Simulation summary

Crystal  Space group  System  Functional  Remark  Result
Y3LiCu2  P4/mmm  -  DFT (PBEsol)  -  density of states within about 0.2 eV of the Fermi energy 0.715 states/eV per atom; Voigt–Reuss–Hill shear modulus 29.03 GPa; Hill-averaged Young's modulus 73.11 GPa; C11 99.20 GPa; C12 36.52 GPa; C13 34.95 GPa
Al2PAs  R-3m  -  HSE06 hybrid DFT  -  density of states within about 0.2 eV of the Fermi energy 0.229 states/eV per atom
CCdSc₃  Pm3̄m, cubic  -  r2SCAN meta-GGA  -  density of states within about 0.2 eV of the Fermi energy 1.140 states/eV per atom
FeTa₂V₃  R3̄m, rhombohedral  -  HSE06 hybrid DFT  -  density of states within about 0.2 eV of the Fermi energy 0.498 states/eV per atom; Voigt–Reuss–Hill shear modulus 98.65 GPa; Hill-averaged Young's modulus 260.4 GPa; C11 353.9 GPa; C12 162.6 GPa; C13 187.6 GPa
AgPd₂Zr  I4/mmm, tetragonal  -  HISS  -  density of states within about 0.2 eV of the Fermi energy 0.328 states/eV per atom; mean magnitude of the group velocity on the Fermi surface 6.300 10⁵ m/s
Ta2AsP  Pmc21  on the lattice of Mo2AsP  HISS  -  density of states within about 0.2 eV of the Fermi energy 0.190 states/eV per atom
CaCu₂InS₄  I4̄2m, tetragonal  -  DFT (PBEsol)  -  density of states within about 0.2 eV of the Fermi energy 0.283 states/eV per atom; Voigt–Reuss–Hill shear modulus 23.63 GPa; Hill-averaged Young's modulus 63.42 GPa; C11 140.7 GPa; C12 67.74 GPa; C13 42.31 GPa
CdMgSe2  P4/mmm  on the lattice of CdMgS2  r2SCAN meta-GGA  -  density of states within about 0.2 eV of the Fermi energy 0.050 states/eV per atom
AlMgYZn₂  I4̄m2, tetragonal  constrained to the MgYZn₂In lattice  r2SCAN+SOC  -  density of states within about 0.2 eV of the Fermi energy 0.434 states/eV per atom
Ir₃Re  P6₃/mmc, hexagonal  -  DFT (PBEsol)  doubtful  density of states within about 0.2 eV of the Fermi energy 0.779 states/eV per atom
AgCo₂Hf  P4/mmm, tetragonal  -  rVV10  -  density of states within about 0.2 eV of the Fermi energy 0.729 states/eV per atom; mean magnitude of the group velocity on the Fermi surface 2.091 10⁵ m/s; spin polarization near the Fermi level -85.67 %; maximum atom-resolved spin moment 0.568 Bohr magnetons
Heusler Ru₂SnTi  Fm3̄m, cubic  -  optPBE-vdW  -  density of states within about 0.2 eV of the Fermi energy 0.182 states/eV per atom; mean magnitude of the group velocity on the Fermi surface 1.841 10⁵ m/s
NTi₃  R3̄c, rhombohedral  -  DFT (PBEsol)  -  density of states within about 0.2 eV of the Fermi energy 0.788 states/eV per atom; Voigt–Reuss–Hill shear modulus 85.56 GPa; Hill-averaged Young's modulus 219.3 GPa; C11 281.4 GPa; C12 104.4 GPa; C13 110.7 GPa
GeSc₂Se  R3̄m, rhombohedral  -  DFT (PBEsol)  -  density of states within about 0.2 eV of the Fermi energy 0.247 states/eV per atom; mean magnitude of the group velocity on the Fermi surface 5.105 10⁵ m/s
CNb₃  Cmcm, orthorhombic  constrained to the V₃C lattice  HSE06 hybrid DFT  -  density of states within about 0.2 eV of the Fermi energy 0.346 states/eV per atom
Nb₃S₅Se  R3, rhombohedral  -  HSE06+D3(BJ)  -  density of states within about 0.2 eV of the Fermi energy 0.423 states/eV per atom
BaGa₂MgZn  I4̄m2, tetragonal  -1% uniaxial strain parallel to [110]  HSE06 hybrid DFT  -  density of states within about 0.2 eV of the Fermi energy 0.387 states/eV per atom; strain energy E_s 0.378 meV atom⁻¹; axial stress under uniaxial loading (tensile positive) -0.594 GPa
AuCaCu  Imm2, orthorhombic  -  HSE03  -  density of states within about 0.2 eV of the Fermi energy 0.331 states/eV per atom
C₃Ge₇  Imm2, orthorhombic  -  DFT-LDA  -  density of states within about 0.2 eV of the Fermi energy 0.125 states/eV per atom
SSe₅SnTi₂  P3m1, trigonal  -  GAM  -  density of states within about 0.2 eV of the Fermi energy 0.264 states/eV per atom
MgYAuGa  F-43m  -1% uniaxial strain along [110]  DFT (PBEsol)  doubtful  density of states within about 0.2 eV of the Fermi energy 0.334 states/eV per atom; mean magnitude of the group velocity on the Fermi surface 8.307 10⁵ m/s
BaFNiP  P4/nmm, tetragonal  -  optPBE-vdW  -  density of states within about 0.2 eV of the Fermi energy 0.440 states/eV per atom
Cu₃Sn  P6₃/mmc, hexagonal  biaxial ε_∥ = +2%, (0001) plane  OFR2  -  density of states within about 0.2 eV of the Fermi energy 0.284 states/eV per atom; mean in-plane stress (negative in compression) 2.899 GPa
AsHf₃Ta  Pm3̄m, cubic  -  HSE06 hybrid DFT  -  density of states within about 0.2 eV of the Fermi energy 0.407 states/eV per atom; Voigt–Reuss–Hill shear modulus 62.62 GPa; Hill-averaged Young's modulus 161.5 GPa; C11 300.8 GPa; C12 41.52 GPa; C44 36.65 GPa